DFT results

PBE predicts that neutral antisite C on the N sublattice (C_{N}) in Ti₃CN₂ in No. 164 (24 atoms per supercell) has an average displacement of first-nearest-neighbor atoms away from the defect site of -0.010 Å and a largest displacement of a host atom of 0.016 Å. r2SCAN+D3(BJ) predicts that α-Ga (010) (7.7-Å-thick slab) (remark: doubtful: it includes the strain energy of another functional's geometry) has a surface energy per unit area of 1.1 J/m^2. Measurements on Ga (Cmce) find a mean surface energy of 0.77 J/m² (293 K).